formula, method, Al–F bond length in the adsorbate [angstrom], Al–H bond length in the adsorbate [angstrom]
AlH(CH3)F on Al/Rh-terminated RhAl(110), rev-vdW-DF2, 1.83, 2.01